Computed values

1. W_5 cluster on the clean MgO(100) surface, lowest heaped or upright form: r²SCAN+rVV10 shortest W-W distance within the cluster 2.28 Å, shortest distance to a surface O atom 2.04 Å, net Bader charge on the cluster -0.20 e, net Hirshfeld spin moment on the cluster 0.0 μB, adhesion energy against the free cluster frozen in this shape (positive if bound) 4.52 eV
2. adsorbed tungsten cluster of 2 atoms on single-layer MoS2, lowest heaped or upright form: r²SCAN+rVV10 shortest W-W distance within the cluster 2.22 Å, shortest distance to a surface S atom 2.40 Å, net Bader charge on the cluster 0.69 e, net Hirshfeld spin moment on the cluster 1.3 μB, adhesion energy against the free cluster frozen in this shape (positive if bound) 2.26 eV
3. clean Ta-terminated θ-TaN(0001) surface with an adsorbed W_2 cluster, lowest flat-lying form: PBEsol shortest W-W distance within the cluster 2.33 Å, shortest distance to a surface Ta atom 2.55 Å, net Bader charge on the cluster -0.78 e, net Hirshfeld spin moment on the cluster 0.0 μB, adhesion energy against the free cluster frozen in this shape (positive if bound) 10.77 eV
4. W3/Ti(0001), lowest flat-lying form: PBEsol (remark: the program warned about an electronic state; the slab's magnetism may be an artefact) shortest W-W distance within the cluster 2.52 Å, shortest distance to a surface Ti atom 2.49 Å, net Hirshfeld spin moment on the cluster 0.0 μB, adhesion energy against the free cluster frozen in this shape (positive if bound) 13.46 eV